DFT results

| formula | case | functional | result |
|---|---|---|---|
| proton-transfer transition state of the gas-phase ligand exchange ZrCl4 + CH3CH(CH3)OH → Zr(CH3CH(CH3)O)Cl3 + HCl | singlet pathway | ωB97X-D3(BJ) | magnitude of the imaginary wavenumber 452 cm^-1; sum of Hirshfeld charges on the atoms of the first reactant -0.06 e |
| the transition state of the gas-phase oxidative addition W(CO)5 + H2S → WH(SH)(CO)5 | singlet path | ωB97X-D3(BJ) | magnitude of the imaginary wavenumber 785 cm^-1; sum of Hirshfeld charges on the atoms of the first reactant 0.10 e |
| saddle point of the gas-phase protolysis reaction SiH3N(CH3)2 + CH3CH2OH → SiH2(N(CH3)2)(OCH2CH3) + H2 | singlet pathway | ωB97X-D3(BJ) | magnitude of the imaginary wavenumber 1179 cm^-1; length of the additional Si-H bond between the two reactants 1.91 Å; bond order (Mayer) of the additional Si···H bonding interaction between the reactants 0.15; sum of Hirshfeld charges on the atoms of the first reactant -0.12 e |
| transition state of the gas-phase oxidative addition Ir(Me-amd)(CO) + H2 → IrH2(Me-amd)(CO) | singlet path, step 2 of 2; Me-amd: N,N'-dimethylacetamidinate | ωB97X-D3(BJ) | magnitude of the imaginary wavenumber 698 cm^-1; sum of Hirshfeld charges on the atoms of the first reactant -0.10 e |
| transition state of the gas-phase oxygen transfer Ru(cymene) + N2O → RuO(cymene) + N2 | singlet path; cymene: p-cymene | ωB97X-D3(BJ) | magnitude of the imaginary wavenumber 117 cm^-1; length of the shorter additional bond between the reactants (Ru-N) 1.83 Å; Ru-N Mayer bond index for the shorter of the additional bonds between the reactant fragments 1.18; Ru–N bond length for the longer additional bond between the two reactants 2.75 Å; Mayer bond order of the longer additional Ru-N bond between the two reactants 0.20; sum of Hirshfeld charges on the atoms of the first reactant 0.57 e |
| gas-phase protonolysis TS for MoO2Br2 + PH3 → MoO2(PH2)Br + HBr | singlet pathway | ωB97X-D3(BJ) | magnitude of the imaginary wavenumber 632 cm^-1; sum of Hirshfeld charges on the atoms of the first reactant -0.09 e |
| abstraction TS for Al(C2H5)3(g) + CF3(g) → Al(CH3CH)(C2H5)2(g) + CHF3(g) | doublet-state reaction | ωB97X-D3(BJ) | magnitude of the imaginary wavenumber 1182 cm^-1; sum of Hirshfeld charges on the atoms of the first reactant -0.03 e; fragment spin population of reactant 1 0.45 |
| transition state of the gas-phase protolysis Co(EtCp)2 + HI → Co(EtCp)I + EtCpH | doublet path, step 1 of 2; EtCpH: 1-ethylcyclopentadiene | ωB97X-D3(BJ) | magnitude of the imaginary wavenumber 1079 cm^-1; sum of Hirshfeld charges on the atoms of the first reactant 0.33 e; fragment spin population of reactant 1 0.93 |
| transition state of the gas-phase oxidative addition Rh(C2H4)2(acac) + Si2H6 → Rh(C2H4)2(SiH3)2(acac) | singlet path; acac: acetylacetonate | ωB97X-D3(BJ) | magnitude of the imaginary wavenumber 152 cm^-1; sum of Hirshfeld charges on the atoms of the first reactant 0.14 e |
| the transition state of the gas-phase protolysis B(CH3)3 + HBr → BBr(CH3)2 + CH4 | singlet path | ωB97X-D3(BJ) | magnitude of the imaginary wavenumber 938 cm^-1; length of the additional B-H bond between the two reactants 1.48 Å; bond order (Mayer) of the additional B···H bonding interaction between the reactants 0.18; sum of Hirshfeld charges on the atoms of the first reactant 0.05 e |
| gas-phase protonolysis TS for Hf(OH)3I + H2O → Hf(OH)4 + HI | singlet pathway | ωB97X-D3(BJ) | magnitude of the imaginary wavenumber 235 cm^-1; sum of Hirshfeld charges on the atoms of the first reactant 0.06 e |
| gas-phase protonolysis TS for W(NH2)Cl4 + NH3 → W(NH2)2Cl3 + HCl | doublet-state reaction | ωB97X-D3(BJ) | magnitude of the imaginary wavenumber 91 cm^-1; sum of Hirshfeld charges on the atoms of the first reactant -0.04 e; fragment spin population of reactant 1 0.99 |